First-principles data

Q: What does DFT-PBEsol give for Zr4Mo4Al3Ga (Amm2) (+1.2% biaxial strain in the (001) plane) (remark: doubtful)?
A: The energy relative to the unstrained structure is 4.715 meV atom⁻¹.

Task: estimate the DFT-HSE06 result for Sc2GeO5 (Cmc21) (on the lattice of Sc2SiO5).
Answer: mean nearest-neighbour distance 1.874 Å and mean distance between the germanium site and the 4 closest atoms 1.738 Å